DFT results

tetragonal Ti<sub>5</sub>Te<sub>4</sub> in I4/m, #87, (310) face | r2SCAN meta-GGA | specific surface energy 0.4 J/m2